First-principles data

tetragonal BaBi2PdO5 (barium bismuth palladium oxide) (space group #127); HSE06 hybrid DFT; computed band gap: 2.63 eV
tetragonal CuAlTe2 (copper aluminum telluride) (space group #122), (001)-plane biaxial strain: -3%; r2SCAN meta-GGA; atomic volume: 26.6 Å³/atom
beta-tridymite SiO2 (space group #194); HSE06+BSE; EB of the lowest-lying direct exciton: 1.378 eV; refractive index n at 589 nm with electron-hole interaction: 1.496 [experiment: refractive index = 1.47 (tridymite, high-temperature form); SiO2 (α-quartz, P3121): exciton binding energy = 0.6 eV (single crystal, approximate, absorption edge minus first exciton peak)]
tetragonal WZnSi2 (tungsten zinc silicide) (space group #119); r2SCAN meta-GGA; atomic volume: 13.8 Å³/atom
cubic Nd3GeN (space group #221); PET-OMat-S (machine-learned potential); lowest zone-centre optic mode frequency (negative when imaginary): 72.77 1/cm
TiSOCl6 (space group P-1), -3% biaxial strain in the (001) plane; HSEsol; computed minimum vertical band gap: 3.598 eV
orthorhombic AuGe4 (gold germanide) (space group #68); HSE06 hybrid DFT; computed band gap: 0.00 eV
Ac2SiI2 (space group P-3m1), on the lattice of Ac2SiBr2; rev-vdW-DF2; mean nearest-neighbor separation: 3.195 Å; average distance from the I site to its 3 nearest neighbors: 3.301 Å
Mg2CdZnS4 (space group Cm), Cm order; PET-OMat-S (machine-learned potential); shear modulus (VRH average): 21.55 GPa; Young's modulus E in the Hill approximation: 57.40 GPa; largest normal-mode wavenumber at the simulation cell's Brillouin-zone center: 383.3 1/cm; energy per atom referenced to the R3m atomic arrangement: -9.228 meV per atom; νH: 0.332; longitudinal wave speed cL in a polycrystal: 5.178 km s⁻¹
tetragonal Be2Mg3SSe4 (space group #119); DFT (PBEsol); atomic volume: 21.4 Å³/atom
rhombohedral Pb4CdS3Se2 (space group #160), (11-20)-plane biaxial strain: +0.75%; HSE06 hybrid DFT; lattice constant c: 51.88 Å; density: 7.505 g cm⁻³; mean nearest-neighbor separation: 2.927 Å; distance from cadmium to the closest atom in its first coordination shell: 2.776 Å; distance from cadmium to the furthest atom in its first coordination sphere: 2.922 Å; strain along the (11-20) plane normal: -0.786 %
tetragonal intermetallic Y6Ru4ZnCd (space group #123), -1.5% uniaxial deformation along [001]; DFT (PBEsol); atomic volume: 20.3 Å³/atom
tetragonal intermetallic CoIn2Ni9 (space group #123); MACE-MPA-0 (machine-learned potential); bulk modulus B0: 168 GPa
tetragonal Li2BeSnSe4 (lithium beryllium tin selenide) (space group #82), at p = 1 GPa; rev-vdW-DF2; conduction-band effective mass: 0.30 m_e
CaHfO3 (space group P63/mmc); DFT (PBEsol); computed minimum vertical band gap: 3.683 eV
orthorhombic In2SnGeGa2Se6 (space group #38), (001)-plane biaxial strain: +1.5%; r2SCAN meta-GGA; distance from indium to the furthest atom in its first coordination sphere: 3.029 Å; strain along the (001) plane normal: -2.025 %